We ran r2SCAN on Li₅CuAl₂ in R3m, rhombohedral and found that its calculated electronic band gap is 0.0 eV.
We ran r2SCAN on the (310) face of Ti₅Te₄ in I4/m, tetragonal and found that its surface formation energy is 0.4 J m-2.